Simulation summary

At the r2SCAN+rVV10 level, ordered Mg₀.₂₅Hg₀.₇₅Se (space group I4̄2m) shows a density of 6.93 g/cm³, an energy above competing phases of 36 meV/atom and a cohesive energy of 2.38 eV/atom.
At the DFT (r2SCAN) level, Mn6FeRh (space group P4/mmm) shows a density of 7.43 g/cm³, an energy above competing phases of 24 meV/atom, a cohesive energy of 3.83 eV/atom and a states at Fermi level of 0.32 per eV per atom.
At the DFT (r2SCAN) level, YPt2In (space group P63/mmc) shows a density of 12.21 g/cm³, an energy above competing phases of -26 meV/atom, a cohesive energy of 5.54 eV/atom and a states at Fermi level of 0.56 per eV per atom.
According to r2SCAN+rVV10, Be₂ZnS₃ (space group Fdd2) has a density of 3.13 g/cm³, an energy above competing phases of 17 meV/atom and a cohesive energy of 4.25 eV/atom.
At the DFT (r2SCAN) level, SnTi₂O₆ (space group P4₂/mnm) shows a density of 5.22 g/cm³, an energy above competing phases of 39 meV/atom and a cohesive energy of 6.10 eV/atom.
At the DFT (PBEsol) level, Cr₃InMn₂Se₈ (space group R3̄m) shows a density of 5.65 g/cm³ and an energy above competing phases of 59 meV/atom.
According to DFT (r2SCAN), MgBa₂Na₆ (space group C2/m) has a density of 1.93 g/cm³, an energy above competing phases of 50 meV/atom, a cohesive energy of 1.34 eV/atom and a states at Fermi level of 0.51 per eV per atom.
At the r2SCAN+rVV10 level, Pd₂KAs₂ (space group I4/mmm) shows a density of 6.68 g/cm³, an energy above competing phases of 76 meV/atom, a cohesive energy of 3.62 eV/atom and a states at Fermi level of 0.57 per eV per atom.
According to r2SCAN+rVV10, chalcopyrite BeGeP₂ has a density of 3.44 g/cm³, an energy above competing phases of -41 meV/atom and a cohesive energy of 4.10 eV/atom.
At the DFT (r2SCAN) level, ordered In₀.₇₅Ga₁.₂₅O₃ (space group Ia3̄d) shows a density of 6.62 g/cm³, an energy above competing phases of 44 meV/atom and a cohesive energy of 4.73 eV/atom.
At the hybrid DFT (HSE06) level, ordered In₀.₇₅Al₀.₂₅Bi (space group P4̄3m) shows a density of 6.83 g/cm³ and an energy above competing phases of 7 meV/atom.
At the DFT (r2SCAN) level, Nd₄SrSi₃O₁₃ (space group P6₃) shows a density of 5.60 g/cm³ and an energy above competing phases of -34 meV/atom.
At the r2SCAN+rVV10 level, carbon (space group Immm) shows a density of 1.95 g/cm³, an energy above competing phases of 426 meV/atom and a cohesive energy of 7.28 eV/atom. Experimentally, it has a density of 2.3 g/cm³ (3D-polymerized body-centred orthorhombic, phase C, polycrystal, quenched from 13 GPa, 670 K, X-ray density). Experimentally, C (phase not stated) has a cohesive energy of 170 kcal/mol (heat of sublimation).
According to DFT (r2SCAN), Zn₁₆Sc₂Ge (space group R3m) has a density of 6.97 g/cm³, an energy above competing phases of 26 meV/atom, a cohesive energy of 2.05 eV/atom and a states at Fermi level of 0.27 per eV per atom.
According to r2SCAN+rVV10, Rh₂Ba₈H (space group C2/m) has a density of 4.39 g/cm³, an energy above competing phases of 42 meV/atom, a cohesive energy of 3.09 eV/atom and a states at Fermi level of 0.62 per eV per atom.
At the DFT (r2SCAN) level, black phosphorus (P) (space group Cmce) shows a density of 2.48 g/cm³, an energy above competing phases of 20 meV/atom and a cohesive energy of 3.39 eV/atom. In the lab, P (Cmce) shows a density of 2.69 g/cm³ (orthorhombic black) and a cohesive energy of 3.43 eV per atom (black phosphorus).
According to DFT (r2SCAN), Ac2BiTe (space group Pmmn) has a density of 8.33 g/cm³, an energy above competing phases of 1 meV/atom, a cohesive energy of 4.45 eV/atom and a states at Fermi level of 0.40 per eV per atom.
At the DFT (r2SCAN) level, carlfriesite (CaTe₃O₈) shows a density of 5.65 g/cm³, an energy above competing phases of -29 meV/atom and a cohesive energy of 4.17 eV/atom. Experimentally, it has a density of 5.699 g/cm³ (carlfriesite, calculated from cell, X-ray).
At the r2SCAN+rVV10 level, K₂AsS₃ (space group C2/m) shows a density of 2.31 g/cm³, an energy above competing phases of 34 meV/atom and a cohesive energy of 3.28 eV/atom.
At the DFT (r2SCAN) level, palladous sulfate (space group C2/c) shows a density of 3.94 g/cm³, an energy above competing phases of 9 meV/atom and a cohesive energy of 4.13 eV/atom.
At the DFT (r2SCAN) level, zirconium digermanide (space group Cmcm) shows a density of 7.17 g/cm³, an energy above competing phases of -45 meV/atom, a cohesive energy of 5.10 eV/atom and a states at Fermi level of 0.26 per eV per atom.
According to DFT (r2SCAN), MoBi₆O₁₂ (space group R3̄) has a density of 8.75 g/cm³, an energy above competing phases of 31 meV/atom and a cohesive energy of 4.29 eV/atom.
At the r2SCAN+U level, V₂MnBaLi₂O₈ (space group P3̄) shows a density of 4.15 g/cm³ and an energy above competing phases of -2 meV/atom.
According to r2SCAN+rVV10, Al(SO4)F (space group P-1) has a density of 3.15 g/cm³, an energy above competing phases of -9 meV/atom and a cohesive energy of 5.15 eV/atom.